Simulation summary

crystal; symmetry; theory; result
LiN; P4/mbm, #127; DFT-r2SCAN; "highest Γ-point phonon frequency without LO–TO splitting 1560 1/cm; lowest optic-mode frequency ω_opt,min 136 1/cm; r.m.s. frequency √⟨ω²⟩ of the vibrational modes 568 1/cm"
orthorhombic CaZrO₃; Pnma, #62; DFT-r2SCAN; "highest Γ-point phonon frequency without LO–TO splitting 770 1/cm; Raman efficiency of the most intense line between 120 and 400 cm⁻¹ 34.3 10⁻⁹ per cm and steradian; total Raman dS/dΩ (non-LO modes, 120–400 cm⁻¹) 146.9 10⁻⁹ per cm and steradian; integrated intensity of the strongest Raman peak between 120 and 400 cm⁻¹ relative to the whole spectrum 12 %"
Bi₂TaO₄(AsO₄); I4̄, #82; DFT-r2SCAN; "highest Γ-point phonon frequency without LO–TO splitting 818 1/cm; frequency of the most intense Raman mode in the 700–1400 cm⁻¹ range 784 1/cm; Raman efficiency of the most intense line between 700 and 1400 cm⁻¹ 220.2 10⁻⁹ per cm and steradian; total Raman dS/dΩ (non-LO modes, 700–1400 cm⁻¹) 436.6 10⁻⁹ per cm and steradian; integrated intensity of the strongest Raman peak between 700 and 1400 cm⁻¹ relative to the whole spectrum 16 %"
LaTiVO₆; Cm, #8; DFT-r2SCAN; highest Γ-point phonon frequency without LO–TO splitting 823 1/cm
Li2RuSi3; P63/mmc; DFT-r2SCAN; "highest Γ-point phonon frequency without LO–TO splitting 494 1/cm; lowest optic-mode frequency ω_opt,min 119 1/cm; r.m.s. frequency √⟨ω²⟩ of the vibrational modes 274 1/cm"
CsF₅; Imm2, #44; DFT-r2SCAN; "highest Γ-point phonon frequency without LO–TO splitting 666 1/cm; frequency of the most intense Raman mode in the 120–400 cm⁻¹ range 274 1/cm; Raman efficiency of the most intense line between 120 and 400 cm⁻¹ 42.2 10⁻⁹ per cm and steradian; total Raman dS/dΩ (non-LO modes, 120–400 cm⁻¹) 136.2 10⁻⁹ per cm and steradian; integrated intensity of the strongest Raman peak between 120 and 400 cm⁻¹ relative to the whole spectrum 2 %"
LaOCl; R3̄m, #166; DFT-r2SCAN; "highest Γ-point phonon frequency without LO–TO splitting 480 1/cm; Raman efficiency of the most intense line between 120 and 400 cm⁻¹ 163.9 10⁻⁹ per cm and steradian; total Raman dS/dΩ (non-LO modes, 120–400 cm⁻¹) 425.2 10⁻⁹ per cm and steradian; integrated intensity of the strongest Raman peak between 120 and 400 cm⁻¹ relative to the whole spectrum 32 %"
Sr₃(BO₃)₂; R3̄c, #167; DFT-r2SCAN; "highest Γ-point phonon frequency without LO–TO splitting 1238 1/cm; frequency of the most intense Raman mode in the 700–1400 cm⁻¹ range 907 1/cm; Raman efficiency of the most intense line between 700 and 1400 cm⁻¹ 16.3 10⁻⁹ per cm and steradian; total Raman dS/dΩ (non-LO modes, 700–1400 cm⁻¹) 19.0 10⁻⁹ per cm and steradian; integrated intensity of the strongest Raman peak between 700 and 1400 cm⁻¹ relative to the whole spectrum 24 %"